According to HSE06 on r2SCAN geometries, an O atom (bonded to 4 In; 2.87 Å from the defect) at an O vacancy holding two H (charge 0; as two H on metals; the missing O was bonded to 4 In; nearest metals In at 2.0 Å, In at 2.1 Å, In at 2.9 Å, In at 3.2 Å and In at 3.6 Å) in amorphous In2O3 (remark: such values missed their lab check; a learned potential made the glass; the structure isn't a minimum in HSE06) has a ¹⁷O quadrupolar coupling constant C_Q of 2.26 MHz.

At the r2SCAN meta-GGA level, an O atom (bonded to 3 In and 1 Zn; 3.77 Å from the defect) at an O vacancy (charge +2; the missing O was bonded to 3 In; nearest metals In at 2.2 Å, In at 2.2 Å, In at 2.7 Å, In at 3.4 Å and In at 3.6 Å) in amorphous In-Ga-Zn oxide (In:Ga:Zn = 3:1:1) (remark: such values missed their lab check; a learned potential made the glass; includes a lasting rearrangement of the glass) shows a ¹⁷O quadrupolar coupling constant C_Q of -0.72 MHz and a quadrupolar asymmetry parameter η_Q of 0.68.

At the LAK on r2SCAN geometries level, an O atom (bonded to 2 In and 1 Ga; 2.92 Å from the defect) at interstitial H (charge +1; as a hydroxyl; nearest metals Zn at 2.3 Å, Zn at 2.4 Å, Zn at 2.4 Å, In at 2.5 Å and Ga at 3.0 Å) in amorphous In-Ga-Zn oxide (In:Ga:Zn = 4:2:3) (remark: such values missed their lab check; a learned potential made the glass) shows a ¹⁷O quadrupolar coupling constant C_Q of 4.73 MHz.

At the LAK on r2SCAN geometries level, an O atom (bonded to 2 In, 1 Ga and 1 Zn; 3.52 Å from the defect) at an O vacancy holding one H (charge +1; as H on metal; the missing O was bonded to 2 In and 2 Zn; nearest metals In at 2.1 Å, In at 2.3 Å, Zn at 2.5 Å, Zn at 3.1 Å and In at 3.7 Å) in amorphous 2:1:2 indium-gallium-zinc oxide (remark: such values missed their lab check; a learned potential made the glass) shows a ¹⁷O quadrupolar coupling constant C_Q of 0.79 MHz.

According to LAK on r2SCAN geometries, an O atom (bonded to 3 In; 3.97 Å from the defect) at interstitial H (charge -1; as a hydroxyl; nearest metals In at 2.5 Å, Zn at 2.5 Å, In at 2.6 Å, In at 2.6 Å and Zn at 2.7 Å) in amorphous 2:1:1 indium-gallium-zinc oxide (remark: such values missed their lab check; a learned potential made the glass; metals trap two of the electrons, and in HSE06 such forms are almost never as stable as charge +1; the sign means little, as η is near 1) has a ¹⁷O quadrupolar coupling constant C_Q of 3.59 MHz.

According to LAK on r2SCAN geometries, an O atom (bonded to 3 Ga at 1.84 to 1.96 Å) in a-InGaZnO₄ (cooling rate 270 K/ps) (defect-free, quenched sample 3) (remark: such values missed their lab check; a learned potential made the glass) has a ¹⁷O quadrupolar coupling constant C_Q of 6.20 MHz.

According to HSE06 on r2SCAN geometries, an O atom (bonded to 1 In and 2 Ga at 1.80 to 2.05 Å) in amorphous In-Ga oxide (In:Ga = 1:1) (defect-free, quenched sample 1) (remark: such values missed their lab check; a learned potential made the glass) has a ¹⁷O quadrupolar coupling constant C_Q of 5.97 MHz.

According to r2SCAN with semicore states, an O atom (bonded to 1 In, 1 Ga and 1 Zn at 1.82 to 2.08 Å) in amorphous 3:2:1 indium-gallium-zinc oxide (defect-free, quenched sample 1) (remark: such values missed their lab check; a learned potential made the glass) has a ¹⁷O quadrupolar coupling constant C_Q of 5.81 MHz.